Calculated properties

| compound | space group | case | method | remark | result |
|---|---|---|---|---|---|
| HfS2 (P-3m1) with 2.08% of the Hf sites occupied by Re (3.1×10²⁰ cm⁻³) | - | layered bulk crystal, periodic neutral dopants, pristine r2SCAN+rVV10 cell, no SOC | LAK on r²SCAN+rVV10 geometries | not checked against measurements; other states lie between the host-like edges | calculated doped-minus-undoped band gap difference using the host-like band edges -0.017 eV |
| amorphous In-Ga-Zn oxide (In:Ga:Zn = 2:1:3) | - | O atom (bonded to 4 Zn; 3.06 Å from the defect) at an O vacancy holding one H (charge +1; as H on metal; the missing O was bonded to 1 Ga and 3 Zn; nearest metals Zn at 1.8 Å, Zn at 2.0 Å, Zn at 2.3 Å, Ga at 2.9 Å and Zn at 3.4 Å) | LAK on r²SCAN geometries | such values missed their lab check; a learned potential made the glass | ¹⁷O C_Q -2.66 MHz |
| transition state in the aqueous oxidation of the Si-H bond of Si-H at a corner of a ten-atom cage cut from silicon and capped with H, as on a (111) face (a cluster model of silicon) by H2O2 with HF | - | 3 further explicit waters, etchant at 1 mol/L, its parts already together, one-step oxidation; at this point: Si-O forms, H-O forms, Si-H breaks, O-O breaks and 4 H transfers | ωB97M-V/SMD//B3LYP-D4 | - | Si-H WBO (bond to leaving group) 0.71; IAO atomic charge at the Si centre 0.35 e; IAO atomic charge on the departing H atom -0.10 e; bond order (Wiberg) of the nascent Si–O bond 0.38 |
| SiH2I2* → SiHI2* + H* on Ni/Si-terminated NiSi(111) with 8.6 preadsorbed CO per nm² | - | supercell area of 1.16 nm² | rev-vdW-DF2 | this method missed its lab check on clean surfaces' barriers; the surface itself rearranges; the layer rearranges into a higher form than its reference, and a lower one may exist; the barrier may be too low, as DFT didn't follow the whole path | reverse barrier height, Eb,rev, from products at infinite separation on the surface 1.51 eV; Ea,app (from the gas-phase reactant) 1.45 eV |
| rhombohedral lanthanum aluminum oxide | No. 167 | substitutional Mo on the Al site, μi = μi(pure element) for every species | hybrid DFT (HSE06) | a hybrid suits this metal reservoir poorly; not checked against measurements | energy of defect formation with the Fermi level at the gap centre 4.12 eV; defect charge state q (EF at midgap) 1 e; formation energy E_f of the defect with charge +3 for a Fermi level at the top of the valence band -3.32 eV; formation energy E_f of the defect with charge +2 for a Fermi level at the top of the valence band -1.30 eV; formation energy E_f of the defect with charge +1 for a Fermi level at the top of the valence band 1.38 eV; formation energy E_f of the defect with charge 0 for a Fermi level at the top of the valence band 4.69 eV |
| hafnium dioxide (HfO2) | No. 29 | substitutional C on the O site paired with substitutional La on the Hf site, q = -1, 4-coordinate O site, point group C1 | DFT (r2SCAN) | - | C-O bond distance at the defect site 1.580 angstrom; total magnetic moment (spin contribution) 0 Bohr magnetons |
| SiMe3(NHSiMe3) adsorbed on bare wurtzite ZnO(10-10) | - | coverage 0.54 per nm², reacted: split into Si2C5H16N (on O and Zn) and CH3 (on Zn), 1 Si-C bond opened | rev-vdW-DF2//r²SCAN+rVV10 | not checked against measurements; other products may be lower | adsorption energy of the reacted state relative to the gas-phase molecule (negative if exothermic) -2.30 eV |
| a-In-Zn-O (cation ratio In:Zn = 1:5) | - | O atom (neighbours Zn at 1.94 Å (which has 4 O), Zn at 1.95 Å (4 O), Zn at 2.09 Å (5 O), In at 2.15 Å (5 O)), defect-free quenched configuration #4, spectral broadening 1 eV, measured ZnO peak used as the energy calibration standard | r²SCAN with a full core hole | not checked against measurements; a learned potential made the glass | cross section at the 1st of 2 maxima in the O K-edge NEXAFS spectrum 0.81 Mb; O K-edge absorption cross section at the 2nd of 2 peaks 0.90 Mb |
| clean GaAs(110) slab | - | O atom (bonded to O, and to 2 Ga of the surface) of intact adsorbed O2, areal coverage of 0.74 per square nanometer | r²SCAN ΔSCF on r²SCAN+rVV10 geometries | not checked against measurements; a bond of the surface opens; less sure, as electrons probably drifted into a level that the hole pulls down | shift in O 1s core ionisation energy relative to oxygen attached to 2 H in H2O gas -3.30 eV; core-hole screening part of the O 1s CLS relative to O coordinated to 2 H in an isolated H2O molecule -5.35 eV |
| thermal ALD of Ni on Ni(111) from Ni(CH2CHCH2)Cp, then O2 | - | doses: 10 Pa for 2 s then 100 Pa for 10 s, with 5 s purges | a mean-field microkinetic model on rev-vdW-DF2 (worse than guessing on published processes) | this model missed its lab check; the growth of metal is probably false, as such processes give oxides; may miss an oxide, with no Hubbard U; the model has no sink for the precursor's carbon, so any that stays limits growth; saturation is unsure, as dense layers rebuild the surface; no growth of Ni, with solid C favoured; that may be false, as this functional puts deposition too far uphill | net GPC (Ni, 100 °C) 0.00 atoms/nm²; net GPC (Ni, 200 °C) 0.00 atoms/nm² |
| C-type dysprosium(III) oxide | - | substitutional Rh on the Dy site, Wyckoff 8a site with 6 O neighbours, mean distance 2.28 Å, under the most favourable growth conditions, Δμ_Rh = 0 eV and Δμ_Dy = -6.89 eV relative to the elemental phases | r²SCAN with HSE06 band edges | an unsure finite-size correction; the guest's 4f shell is frozen; not checked against measurements | formation energy E_f of the defect with charge -4 for a Fermi level at the top of the valence band 19.56 eV |
| F/a-Al2O3 at 7.2 F atoms nm⁻² | - | F atom (in CF; bonded to C) of reacted CF2 (split into CF (on Al and O) and F (on Al)), areal coverage of 0.90 per square nanometer | r²SCAN ΔSCF on r²SCAN+rVV10 geometries | not checked against measurements; one small patch, and a learned potential made the glass; the surface is metastable, as it has a lower form; other products may be lower | F 1s binding energy shift relative to F bonded to C in gas-phase CF2 -1.59 eV; initial-state component of the F 1s binding energy shift with respect to F bound to C in gaseous CF2 0.08 eV; F 1s core-level shift minus its initial-state part, relative to F bonded to C in gas-phase CF2 -1.67 eV |
| rock-salt magnesium monoxide | - | substitutional Ti on the Mg site paired with a vacancy on the O sublattice, charge 0, spin 1, about C4v symmetry, nucleus: Mg with 5 O at 2.09 to 2.12 Å, 2.9 Å from the atom with the most spin, mean of 4 alike | hybrid DFT (HSE06) | the isotropic part lacks core polarization | A_iso(²⁵Mg) -1.52 MHz; anisotropic ²⁵Mg hyperfine coupling constant b (A∥ = a + 2b) -0.46 MHz |
| interstitial O defect in the near-interface region of an amorphous SiO2/monolayer MoS2 stack | - | 7.8 Å inward from interface 2 in amorphous SiO2, bonded to 1 O + 1 Si at q = 0 and to 2 Si at q = -2 | HISS | one site in one model; the same calculation in HSE06 missed its lab check | effective correlation energy U_eff at charge state -1 -0.73 eV |
| wurtzite aluminium nitride | No. 186 | substitutional B on the Al site paired with substitutional S on the N site, charge 0, spin 1/2, about Cs symmetry, nucleus: Al with 4 N at 1.90 to 1.93 Å, 3.12 Å from the atom with the most spin, mean of 2 alike | DD-PBE0 on HSE06 geometries | this charge is never the stable one; the isotropic part lacks core polarization | ²⁷Al Fermi contact coupling A_iso 26.0 MHz; ²⁷Al anisotropic hyperfine constant b (A∥ = a + 2b) 1.69 MHz |
| Mn substituting for Sc at the coincidence interface of Al3Sc(111) with Ta-terminated WC-type TaN(0001) | - | one solute atom per 0.87 nm², matched at 1:4 surface cells, rotated by 0°, TaN strained by -1.6% and -1.6% | RPBE | the same calculation in r2SCAN missed its lab check; an idealized interface, with no sites tried inside the TaN; the conductor would break within itself first | change in ideal work of separation per segregant atom, Rice-Wang thermodynamic model, segregant on the TaN fracture surface (negative if embrittling) 1.55 eV |